Calculated properties

reactant complex for Al(CH3)3 + Si(OH)(NH2)3 → Al(OSi(NH2)3)(CH3)2 + CH4 in the gas phase, singlet; second reactant: a molecular model of a silanol on nitride; surface modeled: silicon nitride | r²SCAN-D4//ωB97X-D3(BJ) (remark: not checked against measurements) | enthalpy relative to the separated reactants at 298 K: -111.8 kJ/mol